Computed values

TM predicts that P₂Ru₂Ti (I4/mmm) has a volume of 14.0 Å³/atom.
DD-PBE0+SOC predicts that AgGa₂LiTe₄ (I-42m) has a calculated band gap of 0.73 eV.
r²SCAN predicts that Fe₃GeZr₈ (P422) has a lowest optical phonon at the zone centre (negative if imaginary) of 65.04 cm⁻¹.
WC predicts that Ge₇Pb (I-42m) has a density of states within about 0.2 eV of the Fermi level of 0.042 states/eV per atom.